TaVW$_{2}$ [No. 225] by DFT-r2SCAN -> shear modulus 63.6 GPa, Young's modulus 176 GPa
BaCu$_{2}$As$_{4}$ [No. 70] by r²SCAN+rVV10 -> shear modulus 19 GPa, Young's modulus 51 GPa
VNiB [No. 63] by DFT-r2SCAN -> shear modulus 163 GPa, Young's modulus 405 GPa
Cu$_{2}$MnGeTe$_{4}$ [No. 82] by DFT-r2SCAN -> shear modulus 22 GPa, Young's modulus 57 GPa
V$_{2}$NiC$_{2}$ [No. 139] by DFT-r2SCAN -> shear modulus 149.2 GPa, Young's modulus 375 GPa
AgTaS3 [Cmcm] by r²SCAN+rVV10 -> shear modulus 40 GPa, Young's modulus 106 GPa
Sr2MgH6 [P-3m1], no spin by DFT-r2SCAN -> shear modulus 39 GPa, Young's modulus 92 GPa
SrMg2Ge2 [I4/mmm] by DFT-r2SCAN -> shear modulus 38 GPa, Young's modulus 92 GPa